{"compound": "Li2HgSiSe4", "space_group": "Ama2", "method": "PET-OMAD-S (machine-learned potential)", "shear modulus (Hill average) [GPa]": 12.18, "Young's modulus (Hill average) [GPa]": 32.65, "highest zone-centre vibration of the computed cell [cm⁻¹]": 459.4, "energy relative to the I-42m order [meV/atom]": 2.872, "Poisson's ratio (Hill average)": 0.340, "longitudinal speed of sound in a polycrystal [km/s]": 3.217}
{"compound": "SbGaF6", "space_group": "R-3", "method": "SevenNet-l3i5 (machine-learned potential)", "shear modulus (Hill average) [GPa]": 21.00, "Young's modulus (Hill average) [GPa]": 44.91, "elastic constant C11 [GPa]": 40.59, "elastic constant C12 [GPa]": -10.94, "elastic constant C13 [GPa]": 16.31, "elastic constant C33 [GPa]": 55.45}
{"compound": "V8Re", "space_group": "I4/mmm", "method": "PET-OMat-S (machine-learned potential)", "shear modulus (Hill average) [GPa]": 31.15, "Young's modulus (Hill average) [GPa]": 88.56, "elastic constant C11 [GPa]": 270.9, "elastic constant C12 [GPa]": 144.8, "elastic constant C13 [GPa]": 142.5, "elastic constant C33 [GPa]": 286.0}
{"compound": "Li8WSe3O16", "space_group": "P2", "method": "PET-OMat-S (machine-learned potential)", "shear modulus (Hill average) [GPa]": 42.42, "Young's modulus (Hill average) [GPa]": 106.5, "Poisson's ratio (Hill average)": 0.256, "longitudinal speed of sound in a polycrystal [km/s]": 5.564, "transverse speed of sound in a polycrystal [km/s]": 3.188, "elastic Debye temperature [K]": 483.0}
{"compound": "Mg4S2SeTe", "space_group": "P-4m2", "method": "PET-OMAD-S (machine-learned potential)", "shear modulus (Hill average) [GPa]": 14.06, "Young's modulus (Hill average) [GPa]": 38.37, "elastic constant C11 [GPa]": 72.70, "elastic constant C12 [GPa]": 30.16, "elastic constant C13 [GPa]": 41.78, "elastic constant C33 [GPa]": 54.11}
{"compound": "CrRuIr2", "space_group": "P4/mmm", "method": "MACE-MPA-0 (machine-learned potential)", "shear modulus (Hill average) [GPa]": 218.5, "Young's modulus (Hill average) [GPa]": 533.3, "elastic constant C11 [GPa]": 549.4, "elastic constant C12 [GPa]": 204.9, "elastic constant C13 [GPa]": 198.3, "elastic constant C33 [GPa]": 562.3}
{"compound": "CaMnCl6", "space_group": "R-3", "method": "DFT-HSE06", "shear modulus (Hill average) [GPa]": 12.85, "Young's modulus (Hill average) [GPa]": 32.11, "elastic constant C11 [GPa]": 35.17, "elastic constant C12 [GPa]": 7.32, "elastic constant C13 [GPa]": 16.90, "elastic constant C33 [GPa]": 45.82}
{"compound": "Pd3Ag2Pb", "space_group": "Cmmm", "method": "PET-OMat-S (machine-learned potential)", "shear modulus (Hill average) [GPa]": 36.40, "Young's modulus (Hill average) [GPa]": 98.41, "Poisson's ratio (Hill average)": 0.352, "longitudinal speed of sound in a polycrystal [km/s]": 3.690, "transverse speed of sound in a polycrystal [km/s]": 1.764, "elastic Debye temperature [K]": 227.2}
{"compound": "MgZnSe2", "space_group": "P-6m2", "method": "PET-MAD-S 1.6+D3(BJ) (machine-learned potential)", "shear modulus (Hill average) [GPa]": 20.60, "Young's modulus (Hill average) [GPa]": 55.35, "elastic constant C11 [GPa]": 91.45, "elastic constant C12 [GPa]": 66.30, "elastic constant C13 [GPa]": 36.29, "elastic constant C33 [GPa]": 79.12}
{"compound": "In2GaBN4", "space_group": "I-42m", "method": "DFT-PBEsol", "shear modulus (Hill average) [GPa]": 93.84, "Young's modulus (Hill average) [GPa]": 240.9, "elastic constant C11 [GPa]": 261.3, "elastic constant C12 [GPa]": 139.0, "elastic constant C13 [GPa]": 145.4}
{"compound": "Ba2AgTl4Al3", "space_group": "P-4m2", "method": "PET-OMat-S (machine-learned potential)", "shear modulus (Hill average) [GPa]": 13.21, "Young's modulus (Hill average) [GPa]": 35.29, "elastic constant C11 [GPa]": 52.68, "elastic constant C12 [GPa]": 23.36, "elastic constant C13 [GPa]": 29.72, "elastic constant C33 [GPa]": 51.88}
{"compound": "Pd2PTe3", "space_group": "P-3m1", "system": "in the unit cell of Pd2AsTe3", "method": "MACE-MPA-0 (machine-learned potential)", "shear modulus (Hill average) [GPa]": 14.11, "Young's modulus (Hill average) [GPa]": 37.38, "elastic constant C11 [GPa]": 82.34, "elastic constant C12 [GPa]": 51.08, "elastic constant C13 [GPa]": 21.27, "elastic constant C33 [GPa]": 30.09}
{"compound": "Al2Te3", "space_group": "I41md", "method": "MACE-MPA-0 (machine-learned potential)", "shear modulus (Hill average) [GPa]": 9.51, "Young's modulus (Hill average) [GPa]": 24.23, "elastic constant C11 [GPa]": 40.92, "elastic constant C12 [GPa]": 14.55, "elastic constant C13 [GPa]": 6.69, "elastic constant C33 [GPa]": 28.16}
{"compound": "AlW8", "space_group": "I4/mmm", "method": "EAM (force field)", "shear modulus (Hill average) [GPa]": 127.6, "Young's modulus (Hill average) [GPa]": 327.4, "elastic constant C11 [GPa]": 401.5, "elastic constant C12 [GPa]": 178.4, "elastic constant C13 [GPa]": 168.8, "elastic constant C33 [GPa]": 430.1}
{"compound": "Ba2ZnAl", "space_group": "Imm2", "method": "MACE-MPA-0 (machine-learned potential)", "shear modulus (Hill average) [GPa]": 10.96, "Young's modulus (Hill average) [GPa]": 28.75, "Poisson's ratio (Hill average)": 0.311, "longitudinal speed of sound in a polycrystal [km/s]": 2.941, "transverse speed of sound in a polycrystal [km/s]": 1.539, "elastic Debye temperature [K]": 159.9}
{"compound": "RuSn2", "space_group": "P4/mmm", "method": "MACE-MPA-0 (machine-learned potential)", "shear modulus (Hill average) [GPa]": 25.59, "Young's modulus (Hill average) [GPa]": 70.29, "elastic constant C11 [GPa]": 133.8, "elastic constant C12 [GPa]": 83.88, "elastic constant C13 [GPa]": 53.29, "elastic constant C33 [GPa]": 186.5}